Calculated properties

* hexagonal BMg₃N₃: hybrid DFT (HSE06) (remark: doubtful: it includes the strain energy of another functional's geometry) E_f -0.94 eV atom⁻¹
* Ge₂Pb₇Sn₃ (Cm): DFT (r2SCAN) E_f 0.17 eV atom⁻¹
* GaInSTe (Pm): DFT (PBEsol) E_f -0.36 eV atom⁻¹
* ClGdTe (P4/nmm): SevenNet-l3i5 (machine-learned potential) E_f -1.80 eV atom⁻¹
* CdS₁₆W₄Zn₃ (P2): DFT (r2SCAN) (remark: doubtful: it includes the strain energy of another functional's geometry) E_f -0.47 eV atom⁻¹
* CaRhSn₃ (I4mm): DFT (r2SCAN) E_f -0.50 eV atom⁻¹
* Hf₂O₇Sc₂ (Fd3̄m): hybrid DFT (HSE06) (remark: doubtful: it includes the strain energy of another functional's geometry) E_f -3.45 eV atom⁻¹
* Ge₂MoSi₂W (Amm2): DFT (PBEsol) E_f -0.31 eV atom⁻¹
* Sr2La2Ag2Se3S3 (Cm): PBEsol+D3(BJ) (remark: doubtful: it includes the strain energy of another functional's geometry) E_f -1.68 eV atom⁻¹
* CaCs₂H₆Sr (Fm3̄m): DFT (r2SCAN) E_f -0.50 eV atom⁻¹
* AsBiCs₂LiNa₃ (Pm): DFT-LDA E_f -0.44 eV atom⁻¹
* CoO₆Sn₂Zn (R3): hybrid DFT (HSE06) E_f -1.58 eV atom⁻¹
* GaLu₂N₅Y₂ (R3̄m): optB88-vdW (remark: doubtful: the cell isn't fully relaxed) E_f -1.65 eV atom⁻¹
* BiLiMg (P6₃mc): DFT (r2SCAN) E_f -0.48 eV atom⁻¹
* AuLa₂Si₂Zn (P6̄m2): DFT (PBEsol) E_f -0.75 eV atom⁻¹
* Hg₂Mg₂SSe₃ (P3m1): DFT (r2SCAN) E_f -0.86 eV atom⁻¹
* TiW2NbC4 (Pmm2): DFT (r2SCAN) E_f -0.39 eV atom⁻¹
* Ba₃GeO₂S₃ (Cmm2): MACE-MPA-0 (machine-learned potential) E_f -1.92 eV atom⁻¹
* CGe₆Sn (Cm): DFT (PBEsol) E_f 0.29 eV atom⁻¹
* GaRu₆Sn₄Zn (P6/mmm): rMS-RPBEl (remark: doubtful: it includes the strain energy of another functional's geometry) E_f 0.07 eV atom⁻¹
* langasite-type Ca₃Ga₃NbO₁₄Si₂: SevenNet-l3i5 (machine-learned potential) E_f -2.60 eV atom⁻¹
* O₂V (P6₃mc): r²SCAN+D3(BJ) E_f -2.42 eV atom⁻¹; vs expt.: V2O4 (lenoblite): formation enthalpy = -1435 kJ/mol, or -2.479 eV/atom (298 K)
* MoSi₂Zr (P2₁/m): DFT (r2SCAN) E_f -0.55 eV atom⁻¹
* BaO₃Pd (P6₃/mmc): DFT (PBEsol) E_f -1.58 eV atom⁻¹